Calculated properties

We ran HSE06+D3(BJ) on C₅H₄N₂S₂ [P2₁/m, monoclinic] (remark: doubtful) and found that its hole mass (harmonic mean over directions) is 3.184 m_e. When In2SnN [P63/mmc] is calculated with PBEsol, the volume is 19.7 Å³/atom. We ran PBEsol+D3(BJ) on SnSr₆O₈ [Fm3̄m, cubic] and found that its formation energy is -2.74 eV/atom. When strontium boride [Pm3̄m, cubic] is calculated with PET-OMat-S (machine-learned potential), the lowest optical phonon at the zone centre (negative if imaginary) is 169.7 cm⁻¹. We ran PBEsol on tribarium tungstate [Fm3̄m, cubic] (at a pressure of 15 GPa) and found that its theoretical smallest direct gap is 2.406 eV. When Ti₂P [Pnma, orthorhombic] is calculated with PBEsol+DMFT, the largest lasting moment of a d shell in the paramagnet is 0.210 μB, the largest instantaneous moment of a d shell is 1.647 μB and the mass enhancement of the quasiparticles is 1.203. We ran SCAN+rVV10 on In2HfCl6 [P-3m1] and found that its hole mass (harmonic mean over directions) is 0.896 m_e. We ran vdW-DF-cx on Sc5In2N7 [C2/m] (C2/m order with 33% unlike pairs) and found that its formation energy is -1.73 eV/atom. We ran PBEsol on fergusonite gadolinium orthoniobate (+1% (001) biaxial strain) and found that its longest distance from O to its first shell of neighbours is 1.916 Å and its strain normal to the (001) plane is -0.899 %. When BiLu₃O₆ [R3̄, rhombohedral] is calculated with SevenNet-0 (machine-learned potential) (remark: without LO-TO splitting), the highest zone-center phonon is 581 cm-1. We ran HSE06 on Al₅NiCoTa [Pmm2, orthorhombic] and found that its theoretical band gap is 0.00 eV. When SnCuAgTe₃ [P2₁/m, monoclinic] (+1.6% uniaxial strain parallel to [100]) is calculated with HLE17, the density of states within about 0.4 eV of the Fermi level is 0.530 states/eV per atom. We ran PBEsol on Pb₃Cd₂S₃Se₂ [R3̄m, rhombohedral] (cell parameters taken from Mg₂Pb₃S₃Se₂) and found that its theoretical band gap is 0.54 eV. When Nb3MoRu2 [P4/mmm] (+2% biaxial strain in the (001) plane) is calculated with BEEF-vdW (remark: doubtful), the density of states within about 0.2 eV of the Fermi level is 0.882 states/eV per atom. We ran r2SCAN+D3(BJ) on C₄O₂S₄ [P2₁/c, monoclinic] and found that its electron effective mass is 2.30 m_e. When RuPrNaH₆ [P4/nmm, tetragonal] is calculated with HSEsol (remark: doubtful: the k-points may have missed a band edge, or a crossing of bands), the theoretical band gap is 3.61 eV. We ran HSE06 on Ca₃PBrCl₂ [P4/mmm, tetragonal] and found that its elastic constant C33 is 98.51 GPa, its elastic constant C44 is 21.87 GPa, its Poisson's ratio (Hill average) is 0.225, its longitudinal speed of sound in a polycrystal is 5.442 km/s, its transverse speed of sound in a polycrystal is 3.243 km/s and its elastic Debye temperature is 354.7 K. We ran PBEsol on Ti2Ni2Au [P4/mbm] and found that its lattice constant a is 6.749 Å, its lattice constant c is 3.005 Å, its density is 9.948 g/cm³ and its mean distance to the nearest neighbour is 2.480 Å. When Ag₅SbTe₄ [C2/m, monoclinic] is calculated with SOGGA, the volume is 24.1 Å³/atom. We ran PBEsol on Nb₃Bi₄LiO₁₄ [C2/c, monoclinic] (applied [001]–[010] shear of +3%) and found that its electron effective mass is 1.25 m_e. We ran PBEsol on ScRbTe₂ [R3̄m, rhombohedral] and found that its lowest optical phonon at the zone centre (negative if imaginary) is 67.79 cm⁻¹. We ran HSE06 on HgCdAu₄Br₈ [Amm2, orthorhombic] and found that its theoretical band gap is 2.41 eV. When Ge₂Sn₇C₃ [Cm, monoclinic] is calculated with PBEsol, the theoretical band gap is 0.00 eV. When W6SnPb [Pm-3] is calculated with MACE-MPA-0 (machine-learned potential), the bulk modulus is 290 GPa.